First-principles data

Q: What does r2SCAN+rVV10 give for Sr2InO3Br in P4/nmm?
A: The density is 5.49 g/cm³, the energy above competing phases is 25 meV/atom and the cohesive energy is 4.90 eV/atom.